First-principles data

According to LDA, tellurium incorporated on the iodine sublattice (3-fold site) in SrI2 [Pnma] (1 in 16) has a net spin magnetization integrated over the cell of 1 μ_B and a maximum local spin moment of 0.779 μ_B.
At the vdW-DF-C09 level, bromine incorporated on the oxygen sublattice (site 2 of 3) in SrLaAlO4 [I4mm] (1 in 20) (remark: doubtful) shows a net spin magnetization integrated over the cell of 0.071 μ_B and a maximum local spin moment of 0.009 μ_B.
According to LDA, niobium incorporated on the tellurium sublattice in TeSO6 [R-3] (1 in 4) has a net spin magnetization integrated over the cell of 0.953 μ_B and a maximum local spin moment of 0.041 μ_B.
According to PBE+D3, a neutral tin monovacancy in ordered Sn0.25Si0.75C [P3m1] (under -1.5% of biaxial strain in the (0001) plane (on the ordered crystal's own axes), 32-atom cell) (remark: doubtful: the moment doesn't fit the electron count, so bands are partly filled on this k-mesh) has a net spin magnetization integrated over the cell of 1.055 μ_B and a maximum local spin moment of 0.716 μ_B.
At the r2SCAN level, a neutral bismuth monovacancy in demicheleite-(I) (BiSI) (24-atom cell) shows a net spin magnetization integrated over the cell of 0.999 μ_B and a maximum local spin moment of 0.179 μ_B.
According to PBE, neutral aluminum on the antimony site in AlSb [Cmc21] (under -1% of biaxial strain in the (10-10) plane, 32-atom cell) (remark: doubtful: the moment doesn't fit the electron count, so bands are partly filled on this k-mesh) has a net spin magnetization integrated over the cell of 0.623 μ_B and a maximum local spin moment of 0.035 μ_B.
According to PBEsol, a neutral bismuth monovacancy (site 2 of 2) in Bi2ZrWO8 [C2] (24-atom cell) (remark: doubtful) has a net spin magnetization integrated over the cell of 0.334 μ_B and a maximum local spin moment of 0.080 μ_B.
At the PBEsol+D3(BJ) level, a neutral germanium monovacancy (site 1 of 2) in ordered Mg0.5Zn0.5GeO3 [R3] (40-atom cell) shows a net spin magnetization integrated over the cell of 4 μ_B and a maximum local spin moment of 0.559 μ_B.
According to RPBE, lead incorporated on the cobalt sublattice in layered LiCoO2 [R-3m] (1 in 7) has a net spin magnetization integrated over the cell of 0.999 μ_B and a maximum local spin moment of 0.152 μ_B.
At the PBEsol level, Cd substituting for In in InGa2AsSb2 [I-4m2] (1 in 5) (remark: doubtful) shows a net spin magnetization integrated over the cell of 0.159 μ_B and a maximum local spin moment of 0.008 μ_B.
According to r2SCAN, a neutral zinc monovacancy in spinel Zn2SnO4 [Fd-3m] (28-atom cell) has a net spin magnetization integrated over the cell of 2 μ_B and a maximum local spin moment of 0.163 μ_B.
At the r2SCAN+D4 level, neutral gallium on the antimony site (site 1 of 6) in Ga2AlSb3 [P3m1] (36-atom cell) (remark: doubtful: the moment doesn't fit the electron count, so bands are partly filled on this k-mesh) shows a net spin magnetization integrated over the cell of 0.625 μ_B and a maximum local spin moment of 0.042 μ_B.
At the LDA level, a neutral native nitrogen interstitial in GaN (36-atom cell) shows a net spin magnetization integrated over the cell of 1 μ_B and a maximum local spin moment of 0.451 μ_B.
At the PBE level, a neutral F interstitial in Ba2ZrSnO6 [P4/mmm] (30-atom cell) shows a net spin magnetization integrated over the cell of 1 μ_B and a maximum local spin moment of 0.327 μ_B.
According to PBE, a neutral indium monovacancy in In2PN [P-4m2] (32-atom cell) (remark: doubtful: the moment doesn't fit the electron count, so bands are partly filled on this k-mesh) has a net spin magnetization integrated over the cell of 0.731 μ_B and a maximum local spin moment of 0.153 μ_B.
According to PW91, niobium incorporated on the titanium sublattice in ordered Hf0.5Ti0.5O2 [P-421m] (1 in 4) has a net spin magnetization integrated over the cell of 1 μ_B and a maximum local spin moment of 0.248 μ_B.
According to PBEsol, a neutral phosphorus monovacancy (site 2 of 3) in ordered InP0.6As0.4 [Cm] (30-atom cell) (remark: doubtful) has a net spin magnetization integrated over the cell of 0.290 μ_B and a maximum local spin moment of 0.015 μ_B.
According to RPBE, aluminum incorporated on the tin sublattice (site 1 of 4) in GeSn2N4 [Pm] (25% Al) (remark: doubtful: the moment doesn't fit the electron count, so bands are partly filled on this k-mesh) has a net spin magnetization integrated over the cell of 0.747 μ_B and a maximum local spin moment of 0.303 μ_B.
At the LDA level, a neutral H interstitial in AlBN2 [P3m1] (under -1% of biaxial strain in the (0001) plane, 36-atom cell) shows a net spin magnetization integrated over the cell of 1 μ_B and a maximum local spin moment of 0.131 μ_B.
At the LDA level, Cl substituting for S (6-fold site) in CuCrS2 [R3m] (1 in 14) (remark: doubtful: the moment doesn't fit the electron count, so bands are partly filled on this k-mesh) shows a net spin magnetization integrated over the cell of 21.58 μ_B and a maximum local spin moment of 3.284 μ_B.
According to PBEsol, Zr substituting for Sc in wolframite-type ScTaO4 [P2/c] (1 in 4) (remark: doubtful: the moment doesn't fit the electron count, so bands are partly filled on this k-mesh) has a net spin magnetization integrated over the cell of 0.827 μ_B and a maximum local spin moment of 0.071 μ_B.
According to HSE03, antimony incorporated on the molybdenum sublattice in ordered W0.5Mo0.5SSe [P-6m2] (1 in 4) (remark: doubtful) has a net spin magnetization integrated over the cell of 0.500 μ_B and a maximum local spin moment of 0.115 μ_B.
At the PBE level, zirconium incorporated on the aluminum sublattice (site 1 of 3) in ordered In0.5Al1.5O3 [R3] (1 in 12) (remark: doubtful) shows a net spin magnetization integrated over the cell of 0.399 μ_B and a maximum local spin moment of 0.013 μ_B.
At the PBEsol level, indium incorporated on the silicon sublattice in ordered Sn1.5Ge0.5SiN4 [C2] (1 in 4) (remark: doubtful) shows a net spin magnetization integrated over the cell of 1 μ_B and a maximum local spin moment of 0.094 μ_B.